Calculated properties

C2 P1 Se1 Ti4 (space group P-6m2), B on the C site, 1 in 8 / N12 / density of states within about 0.4 eV of the Fermi level 0.448 states/eV per atom
In4 Rh3 (space group R-3m) / HSE06 / density of states within about 0.4 eV of the Fermi level 0.390 states/eV per atom